Computed values

| crystal | symmetry | theory | net magnetic moment [μB per atom] |
|---|---|---|---|
| Rb₂AgFeF₆ | Fm3̄m, cubic | r²SCAN | 0.00 |